Simulation summary

Al₂Sr₃Si₂ (Immm), r2SCAN structure, axes a < b < c; HSE06 + Boltzmann transport with a constant mean free path (remark: not checked against measurements); transverse ordinary magnetoresistance Δρ/ρ0 (three-axis mean, B × mean free path = 100 T·nm): 0.56 %; transverse ordinary magnetoresistance Δρ/ρ0 (three-axis mean, B × mean free path = 1000 T·nm): 30 %; longitudinal Lorentz-force magnetoresistance Δρ/ρ0 (three-axis mean, B × mean free path = 100 T nm): 0.20 %; longitudinal Lorentz-force magnetoresistance Δρ/ρ0 (three-axis mean, B × mean free path = 1000 T nm): 8.7 %
CdCaGe (P6̄2m), r2SCAN structure; r2SCAN+SOC + Boltzmann transport with a constant mean free path (remark: not checked against measurements; its Fermi surface is small, so slight doping could change this greatly); transverse ordinary magnetoresistance Δρ/ρ0 (three-axis mean, B × mean free path = 100 T·nm): 4.0 %; transverse ordinary magnetoresistance Δρ/ρ0 (three-axis mean, B × mean free path = 1000 T·nm): 220 %; longitudinal Lorentz-force magnetoresistance Δρ/ρ0 (three-axis mean, B × mean free path = 100 T nm): 1.0 %; longitudinal Lorentz-force magnetoresistance Δρ/ρ0 (three-axis mean, B × mean free path = 1000 T nm): 16 %
rock-salt LaS, r2SCAN structure; r2SCAN+SOC + Boltzmann transport with a constant mean free path (remark: not checked against measurements; without dispersion, so weakly bound layers or chains may lie too far apart); transverse ordinary magnetoresistance Δρ/ρ0 (three-axis mean, B × mean free path = 100 T·nm): 0.14 %; transverse ordinary magnetoresistance Δρ/ρ0 (three-axis mean, B × mean free path = 1000 T·nm): 4.1 %; longitudinal Lorentz-force magnetoresistance Δρ/ρ0 (three-axis mean, B × mean free path = 100 T nm): 0.12 %; longitudinal Lorentz-force magnetoresistance Δρ/ρ0 (three-axis mean, B × mean free path = 1000 T nm): 1.8 %
LaMg3 (Fm-3m), r2SCAN structure; PBEsol + Boltzmann transport with a constant mean free path (remark: not checked against measurements); transverse ordinary magnetoresistance Δρ/ρ0 (three-axis mean, B × mean free path = 100 T·nm): 0.50 %; transverse ordinary magnetoresistance Δρ/ρ0 (three-axis mean, B × mean free path = 1000 T·nm): 23 %; longitudinal Lorentz-force magnetoresistance Δρ/ρ0 (three-axis mean, B × mean free path = 100 T nm): 0.53 %; longitudinal Lorentz-force magnetoresistance Δρ/ρ0 (three-axis mean, B × mean free path = 1000 T nm): 25 %
ScIrGe (Pnma), r2SCAN structure, axes b < a < c; HSE06 + Boltzmann transport with a constant mean free path (remark: not checked against measurements; its Fermi surface is small, so slight doping could change this greatly); transverse ordinary magnetoresistance Δρ/ρ0 (three-axis mean, B × mean free path = 100 T·nm): 2.1 %; transverse ordinary magnetoresistance Δρ/ρ0 (three-axis mean, B × mean free path = 1000 T·nm): 120 %; longitudinal Lorentz-force magnetoresistance Δρ/ρ0 (three-axis mean, B × mean free path = 100 T nm): 0.31 %; longitudinal Lorentz-force magnetoresistance Δρ/ρ0 (three-axis mean, B × mean free path = 1000 T nm): 6.6 %
Al₂Ta₃C (P4₁32), r2SCAN structure; HSE06 + Boltzmann transport with a constant mean free path (remark: not checked against measurements); transverse ordinary magnetoresistance Δρ/ρ0 (three-axis mean, B × mean free path = 100 T·nm): 4.4 %; transverse ordinary magnetoresistance Δρ/ρ0 (three-axis mean, B × mean free path = 1000 T·nm): 160 %; longitudinal Lorentz-force magnetoresistance Δρ/ρ0 (three-axis mean, B × mean free path = 100 T nm): 1.7 %; longitudinal Lorentz-force magnetoresistance Δρ/ρ0 (three-axis mean, B × mean free path = 1000 T nm): 23 %
Pt₂MoSi₃ (Pmc2₁), r2SCAN structure, axes a < c < b; r2SCAN + Boltzmann transport with a constant mean free path (remark: not checked against measurements); transverse ordinary magnetoresistance Δρ/ρ0 (three-axis mean, B × mean free path = 100 T·nm): 0.62 %; transverse ordinary magnetoresistance Δρ/ρ0 (three-axis mean, B × mean free path = 1000 T·nm): 30 %; longitudinal Lorentz-force magnetoresistance Δρ/ρ0 (three-axis mean, B × mean free path = 100 T nm): 0.19 %; longitudinal Lorentz-force magnetoresistance Δρ/ρ0 (three-axis mean, B × mean free path = 1000 T nm): 6.8 %
SrSnP (P4/nmm), r2SCAN structure; HSE06 + Boltzmann transport with a constant mean free path (remark: not checked against measurements; without dispersion, so weakly bound layers or chains may lie too far apart); transverse ordinary magnetoresistance Δρ/ρ0 (three-axis mean, B × mean free path = 100 T·nm): 0.61 %; transverse ordinary magnetoresistance Δρ/ρ0 (three-axis mean, B × mean free path = 1000 T·nm): 19 %; longitudinal Lorentz-force magnetoresistance Δρ/ρ0 (three-axis mean, B × mean free path = 100 T nm): 0.14 %; longitudinal Lorentz-force magnetoresistance Δρ/ρ0 (three-axis mean, B × mean free path = 1000 T nm): 4.0 %
Lu2Au2In (P4/mbm), r2SCAN structure; PBEsol + Boltzmann transport with a constant mean free path (remark: not checked against measurements); transverse ordinary magnetoresistance Δρ/ρ0 (three-axis mean, B × mean free path = 100 T·nm): 3.3 %; transverse ordinary magnetoresistance Δρ/ρ0 (three-axis mean, B × mean free path = 1000 T·nm): 65 %; longitudinal Lorentz-force magnetoresistance Δρ/ρ0 (three-axis mean, B × mean free path = 100 T nm): 2.2 %; longitudinal Lorentz-force magnetoresistance Δρ/ρ0 (three-axis mean, B × mean free path = 1000 T nm): 29 %
Bi₂Pd₂Ba (P2₁/m), r2SCAN structure, axes b < a < c; r2SCAN+SOC + Boltzmann transport with a constant mean free path (remark: not checked against measurements; without dispersion, so weakly bound layers or chains may lie too far apart); transverse ordinary magnetoresistance Δρ/ρ0 (three-axis mean, B × mean free path = 100 T·nm): 2.3 %; transverse ordinary magnetoresistance Δρ/ρ0 (three-axis mean, B × mean free path = 1000 T·nm): 51 %; longitudinal Lorentz-force magnetoresistance Δρ/ρ0 (three-axis mean, B × mean free path = 100 T nm): 1.0 %; longitudinal Lorentz-force magnetoresistance Δρ/ρ0 (three-axis mean, B × mean free path = 1000 T nm): 15 %
Zn₁₁Sr (I4₁/amd), r2SCAN structure; r2SCAN + Boltzmann transport with a constant mean free path (remark: not checked against measurements); transverse ordinary magnetoresistance Δρ/ρ0 (three-axis mean, B × mean free path = 100 T·nm): 3.3 %; transverse ordinary magnetoresistance Δρ/ρ0 (three-axis mean, B × mean free path = 1000 T·nm): 61 %; longitudinal Lorentz-force magnetoresistance Δρ/ρ0 (three-axis mean, B × mean free path = 100 T nm): 1.6 %; longitudinal Lorentz-force magnetoresistance Δρ/ρ0 (three-axis mean, B × mean free path = 1000 T nm): 18 %
AlLuB₄ (Cmmm), r2SCAN structure, axes c < a < b; r2SCAN+SOC + Boltzmann transport with a constant mean free path (remark: not checked against measurements); transverse ordinary magnetoresistance Δρ/ρ0 (three-axis mean, B × mean free path = 100 T·nm): 3.4 %; transverse ordinary magnetoresistance Δρ/ρ0 (three-axis mean, B × mean free path = 1000 T·nm): 61 %; longitudinal Lorentz-force magnetoresistance Δρ/ρ0 (three-axis mean, B × mean free path = 100 T nm): 1.8 %; longitudinal Lorentz-force magnetoresistance Δρ/ρ0 (three-axis mean, B × mean free path = 1000 T nm): 24 %
Au₂SrGe₂ (I4/mmm), r2SCAN structure; HSE06 + Boltzmann transport with a constant mean free path (remark: not checked against measurements); transverse ordinary magnetoresistance Δρ/ρ0 (three-axis mean, B × mean free path = 100 T·nm): 0.95 %; transverse ordinary magnetoresistance Δρ/ρ0 (three-axis mean, B × mean free path = 1000 T·nm): 24 %; longitudinal Lorentz-force magnetoresistance Δρ/ρ0 (three-axis mean, B × mean free path = 100 T nm): 0.22 %; longitudinal Lorentz-force magnetoresistance Δρ/ρ0 (three-axis mean, B × mean free path = 1000 T nm): 7.5 %
AlB2-type ScB₂, r2SCAN structure; r2SCAN + Boltzmann transport with a constant mean free path (remark: not checked against measurements); transverse ordinary magnetoresistance Δρ/ρ0 (three-axis mean, B × mean free path = 100 T·nm): 0.32 %; transverse ordinary magnetoresistance Δρ/ρ0 (three-axis mean, B × mean free path = 1000 T·nm): 17 %; longitudinal Lorentz-force magnetoresistance Δρ/ρ0 (three-axis mean, B × mean free path = 100 T nm): 0.10 %; longitudinal Lorentz-force magnetoresistance Δρ/ρ0 (three-axis mean, B × mean free path = 1000 T nm): 6.4 %
LaB₆ (Pm3̄m), r2SCAN structure; PBEsol + Boltzmann transport with a constant mean free path (remark: not checked against measurements); transverse ordinary magnetoresistance Δρ/ρ0 (three-axis mean, B × mean free path = 100 T·nm): 1.0 %; transverse ordinary magnetoresistance Δρ/ρ0 (three-axis mean, B × mean free path = 1000 T·nm): 16 %; longitudinal Lorentz-force magnetoresistance Δρ/ρ0 (three-axis mean, B × mean free path = 100 T nm): 1.1 %; longitudinal Lorentz-force magnetoresistance Δρ/ρ0 (three-axis mean, B × mean free path = 1000 T nm): 15 %
Sn₂IrCa (Cmcm), r2SCAN structure, axes a < c < b; r2SCAN + Boltzmann transport with a constant mean free path (remark: not checked against measurements); transverse ordinary magnetoresistance Δρ/ρ0 (three-axis mean, B × mean free path = 100 T·nm): 1.6 %; transverse ordinary magnetoresistance Δρ/ρ0 (three-axis mean, B × mean free path = 1000 T·nm): 38 %; longitudinal Lorentz-force magnetoresistance Δρ/ρ0 (three-axis mean, B × mean free path = 100 T nm): 0.48 %; longitudinal Lorentz-force magnetoresistance Δρ/ρ0 (three-axis mean, B × mean free path = 1000 T nm): 9.5 %
RhScGe (P6̄2m), r2SCAN structure; LAK + Boltzmann transport with a constant mean free path (remark: not checked against measurements); transverse ordinary magnetoresistance Δρ/ρ0 (three-axis mean, B × mean free path = 100 T·nm): 1.9 %; transverse ordinary magnetoresistance Δρ/ρ0 (three-axis mean, B × mean free path = 1000 T·nm): 65 %; longitudinal Lorentz-force magnetoresistance Δρ/ρ0 (three-axis mean, B × mean free path = 100 T nm): 1.2 %; longitudinal Lorentz-force magnetoresistance Δρ/ρ0 (three-axis mean, B × mean free path = 1000 T nm): 32 %
LaNi5P3 (Cmcm), r2SCAN structure, axes a < c < b; HSE06 + Boltzmann transport with a constant mean free path (remark: not checked against measurements); transverse ordinary magnetoresistance Δρ/ρ0 (three-axis mean, B × mean free path = 100 T·nm): 1.8 %; transverse ordinary magnetoresistance Δρ/ρ0 (three-axis mean, B × mean free path = 1000 T·nm): 39 %; longitudinal Lorentz-force magnetoresistance Δρ/ρ0 (three-axis mean, B × mean free path = 100 T nm): 0.66 %; longitudinal Lorentz-force magnetoresistance Δρ/ρ0 (three-axis mean, B × mean free path = 1000 T nm): 12 %
Sn₃Ba₅ (I4/mcm), r2SCAN structure; r2SCAN+SOC + Boltzmann transport with a constant mean free path (remark: not checked against measurements; its Fermi surface is small, so slight doping could change this greatly); transverse ordinary magnetoresistance Δρ/ρ0 (three-axis mean, B × mean free path = 100 T·nm): 2.2 %; transverse ordinary magnetoresistance Δρ/ρ0 (three-axis mean, B × mean free path = 1000 T·nm): 110 %; longitudinal Lorentz-force magnetoresistance Δρ/ρ0 (three-axis mean, B × mean free path = 100 T nm): 0.16 %; longitudinal Lorentz-force magnetoresistance Δρ/ρ0 (three-axis mean, B × mean free path = 1000 T nm): 2.4 %
BaSi (Cmcm), r2SCAN structure, axes c < a < b; r2SCAN + Boltzmann transport with a constant mean free path (remark: not checked against measurements); transverse ordinary magnetoresistance Δρ/ρ0 (three-axis mean, B × mean free path = 100 T·nm): 2.3 %; transverse ordinary magnetoresistance Δρ/ρ0 (three-axis mean, B × mean free path = 1000 T·nm): 110 %; longitudinal Lorentz-force magnetoresistance Δρ/ρ0 (three-axis mean, B × mean free path = 100 T nm): 0.31 %; longitudinal Lorentz-force magnetoresistance Δρ/ρ0 (three-axis mean, B × mean free path = 1000 T nm): 4.2 %
PtBaGe₃ (I4mm), r2SCAN structure; PBEsol + Boltzmann transport with a constant mean free path (remark: not checked against measurements); transverse ordinary magnetoresistance Δρ/ρ0 (three-axis mean, B × mean free path = 100 T·nm): 1.6 %; transverse ordinary magnetoresistance Δρ/ρ0 (three-axis mean, B × mean free path = 1000 T·nm): 41 %; longitudinal Lorentz-force magnetoresistance Δρ/ρ0 (three-axis mean, B × mean free path = 100 T nm): 0.72 %; longitudinal Lorentz-force magnetoresistance Δρ/ρ0 (three-axis mean, B × mean free path = 1000 T nm): 14 %
NiTaGe (Pnma), r2SCAN structure, axes b < a < c; r2SCAN + Boltzmann transport with a constant mean free path (remark: not checked against measurements); transverse ordinary magnetoresistance Δρ/ρ0 (three-axis mean, B × mean free path = 100 T·nm): 1.5 %; transverse ordinary magnetoresistance Δρ/ρ0 (three-axis mean, B × mean free path = 1000 T·nm): 36 %; longitudinal Lorentz-force magnetoresistance Δρ/ρ0 (three-axis mean, B × mean free path = 100 T nm): 0.86 %; longitudinal Lorentz-force magnetoresistance Δρ/ρ0 (three-axis mean, B × mean free path = 1000 T nm): 19 %
rock-salt HgTe (Fm-3m), r2SCAN structure; LAK + Boltzmann transport with a constant mean free path (remark: not checked against measurements; without dispersion, so weakly bound layers or chains may lie too far apart; the lattice has imaginary phonons at 295 K in one or more functionals); transverse ordinary magnetoresistance Δρ/ρ0 (three-axis mean, B × mean free path = 100 T·nm): 1.1 %; transverse ordinary magnetoresistance Δρ/ρ0 (three-axis mean, B × mean free path = 1000 T·nm): 46 %; longitudinal Lorentz-force magnetoresistance Δρ/ρ0 (three-axis mean, B × mean free path = 100 T nm): 0.35 %; longitudinal Lorentz-force magnetoresistance Δρ/ρ0 (three-axis mean, B × mean free path = 1000 T nm): 5.8 %
OsLuB₂ (Pnma), r2SCAN structure, axes b < a < c; HSE06 + Boltzmann transport with a constant mean free path (remark: not checked against measurements); transverse ordinary magnetoresistance Δρ/ρ0 (three-axis mean, B × mean free path = 100 T·nm): 1.7 %; transverse ordinary magnetoresistance Δρ/ρ0 (three-axis mean, B × mean free path = 1000 T·nm): 57 %; longitudinal Lorentz-force magnetoresistance Δρ/ρ0 (three-axis mean, B × mean free path = 100 T nm): 0.89 %; longitudinal Lorentz-force magnetoresistance Δρ/ρ0 (three-axis mean, B × mean free path = 1000 T nm): 17 %
Pd₄La₃Si₄ (Immm), r2SCAN structure, axes a < b < c; r2SCAN+SOC + Boltzmann transport with a constant mean free path (remark: not checked against measurements); transverse ordinary magnetoresistance Δρ/ρ0 (three-axis mean, B × mean free path = 100 T·nm): 2.4 %; transverse ordinary magnetoresistance Δρ/ρ0 (three-axis mean, B × mean free path = 1000 T·nm): 65 %; longitudinal Lorentz-force magnetoresistance Δρ/ρ0 (three-axis mean, B × mean free path = 100 T nm): 0.81 %; longitudinal Lorentz-force magnetoresistance Δρ/ρ0 (three-axis mean, B × mean free path = 1000 T nm): 16 %
YGaI (P-3m1), r2SCAN structure; PBEsol + Boltzmann transport with a constant mean free path (remark: not checked against measurements; without dispersion, so weakly bound layers or chains may lie too far apart); transverse ordinary magnetoresistance Δρ/ρ0 (three-axis mean, B × mean free path = 100 T·nm): 1.0 %; transverse ordinary magnetoresistance Δρ/ρ0 (three-axis mean, B × mean free path = 1000 T·nm): 46 %; longitudinal Lorentz-force magnetoresistance Δρ/ρ0 (three-axis mean, B × mean free path = 100 T nm): 0.11 %; longitudinal Lorentz-force magnetoresistance Δρ/ρ0 (three-axis mean, B × mean free path = 1000 T nm): 2.8 %
AlLuSi (Cmcm), r2SCAN structure, axes a < c < b; PBEsol + Boltzmann transport with a constant mean free path (remark: not checked against measurements); transverse ordinary magnetoresistance Δρ/ρ0 (three-axis mean, B × mean free path = 100 T·nm): 1.2 %; transverse ordinary magnetoresistance Δρ/ρ0 (three-axis mean, B × mean free path = 1000 T·nm): 39 %; longitudinal Lorentz-force magnetoresistance Δρ/ρ0 (three-axis mean, B × mean free path = 100 T nm): 0.46 %; longitudinal Lorentz-force magnetoresistance Δρ/ρ0 (three-axis mean, B × mean free path = 1000 T nm): 16 %
MoSi2-type Hf2Cu (I4/mmm), r2SCAN structure; r2SCAN + Boltzmann transport with a constant mean free path (remark: not checked against measurements); transverse ordinary magnetoresistance Δρ/ρ0 (three-axis mean, B × mean free path = 100 T·nm): 2.1 %; transverse ordinary magnetoresistance Δρ/ρ0 (three-axis mean, B × mean free path = 1000 T·nm): 51 %; longitudinal Lorentz-force magnetoresistance Δρ/ρ0 (three-axis mean, B × mean free path = 100 T nm): 1.1 %; longitudinal Lorentz-force magnetoresistance Δρ/ρ0 (three-axis mean, B × mean free path = 1000 T nm): 18 %
Ga₈Cu₃Lu₃ (Immm), r2SCAN structure, axes a < b < c; HSE06 + Boltzmann transport with a constant mean free path (remark: not checked against measurements); transverse ordinary magnetoresistance Δρ/ρ0 (three-axis mean, B × mean free path = 100 T·nm): 4.0 %; transverse ordinary magnetoresistance Δρ/ρ0 (three-axis mean, B × mean free path = 1000 T·nm): 77 %; longitudinal Lorentz-force magnetoresistance Δρ/ρ0 (three-axis mean, B × mean free path = 100 T nm): 1.7 %; longitudinal Lorentz-force magnetoresistance Δρ/ρ0 (three-axis mean, B × mean free path = 1000 T nm): 27 %
ZrNiAl-type RuHfP, r2SCAN structure; HSE06 + Boltzmann transport with a constant mean free path (remark: not checked against measurements); transverse ordinary magnetoresistance Δρ/ρ0 (three-axis mean, B × mean free path = 100 T·nm): 1.5 %; transverse ordinary magnetoresistance Δρ/ρ0 (three-axis mean, B × mean free path = 1000 T·nm): 31 %; longitudinal Lorentz-force magnetoresistance Δρ/ρ0 (three-axis mean, B × mean free path = 100 T nm): 0.70 %; longitudinal Lorentz-force magnetoresistance Δρ/ρ0 (three-axis mean, B × mean free path = 1000 T nm): 15 %
IrNb (Pmma), r2SCAN structure, axes b < c < a; PBEsol + Boltzmann transport with a constant mean free path (remark: not checked against measurements); transverse ordinary magnetoresistance Δρ/ρ0 (three-axis mean, B × mean free path = 100 T·nm): 2.4 %; transverse ordinary magnetoresistance Δρ/ρ0 (three-axis mean, B × mean free path = 1000 T·nm): 44 %; longitudinal Lorentz-force magnetoresistance Δρ/ρ0 (three-axis mean, B × mean free path = 100 T nm): 0.66 %; longitudinal Lorentz-force magnetoresistance Δρ/ρ0 (three-axis mean, B × mean free path = 1000 T nm): 10 %
Hg₁₉Cs₅ (I4/m), r2SCAN structure; PBEsol + Boltzmann transport with a constant mean free path (remark: not checked against measurements); transverse ordinary magnetoresistance Δρ/ρ0 (three-axis mean, B × mean free path = 100 T·nm): 6.2 %; transverse ordinary magnetoresistance Δρ/ρ0 (three-axis mean, B × mean free path = 1000 T·nm): 94 %; longitudinal Lorentz-force magnetoresistance Δρ/ρ0 (three-axis mean, B × mean free path = 100 T nm): 2.4 %; longitudinal Lorentz-force magnetoresistance Δρ/ρ0 (three-axis mean, B × mean free path = 1000 T nm): 27 %